First-principles data

1. monoclinic HfO2, Ta incorporated on the Hf sublattice, N↑ − N↓ equivalent to 0 μB at q = +1 and 1 μB at q = 0: DFT-r2SCAN (remark: the host also self-traps holes; such energies were too low in their lab check) vertical emission energy if radiative (hole capture at charge 0) 3.06 eV